DFT results

crystal & space group & case & method & computed energy band gap [eV] & measured \\
\hline
C1 Ca6 Mg2 N1 & P4/mmm & 1 + 1 superlattice & HSE06 & 0.00 & - \\
Li2TaNbFe2Sn2 & P-4m2 & 1 + 1 superlattice & PBEsol & 0.69 & - \\
ordered GaAs$_{0.5}$P$_{0.5}$ & Pmc2$_{1}$ & 1 + 1 superlattice & HSE06 & 1.71 & GaAs0.5P0.5 (alloy, F-43m): band gap = 2.05 eV \\
Sn2SeS & P-1 & 4 + 4 superlattice & N12-SX & 0.74 & - \\
LuScSe4 & P4/nmm & 2 + 2 superlattice & HSE06 & 0.00 & - \\
ordered La$_{2}$Se$_{1.5}$S$_{1.5}$ & Pm & 1 + 1 superlattice & HSE06 & 1.46 & - \\
rutile GeO$_{2}$ & - & - & r2SCAN & 2.40 & band gap = 4.68 eV (rutile) \\
Mn1 Pt1 S2 Se2 & P2/m & 4 + 4 superlattice & r²SCAN+rVV10 & 0.00 & - \\
ordered Zr$_{0.5}$Ti$_{0.5}$MoMgC & P3m1 & 1 + 1 superlattice & HSE12 & 0.00 & - \\
Mo$_{2}$AlN (molybdenum aluminum nitride) & P-6m2 & - & SCAN & 0.00 & - \\
ZrS & P63/mmc & - & r2SCAN & 0.00 & ZrS (NaCl type, Fm-3m): band gap = 0 eV (a metal, no gap) \\
MnCrB$_{4}$ (manganese chromium boride) & P6/mmm & 2 + 2 superlattice & HSE06 & 0.00 & - \\